DFT results

Calculations on the rocksalt NaBr (1 1 0) surface in Fm-3m, No. 225 (8.4 Å thick layer) with DFT (PBE) yield an ionisation energy of 6.03 eV. With HSEsol, we obtain for the (11-20) surface of MgSnSSe in R3m (3.9 Å film) an ionisation energy of 5.71 eV.